Calculated properties

Q: What does DFT-PBE give for Bi3O4Cl (C2/c)?
A: The net magnetization is 0.00 μB/atom.

Q: What does DFT-HSE06 give for Ba2SF2 (P-3m1)?
A: The net magnetization is 0.00 μB/atom.

Task: estimate the r2SCAN+rVV10 result for PbCl2 (P63mc).
Answer: net magnetization 0.00 μB/atom

Task: estimate the DFT-PBE result for Fe6GaAl (P4/mmm).
Answer: net magnetization 1.73 μB/atom